Computed values

formula, system, theory, remark, Ead (negative values indicate attraction to the surface) [eV]
CoCp(CO)2 adsorbed on bare monoclinic HfO2(001), "intact molecule, surface coverage 0.95 nm^-2", RPBE-D3//r2SCAN+rVV10, "not checked against measurements; the surface is metastable, as it has a lower form; a bond of the surface opens", -0.93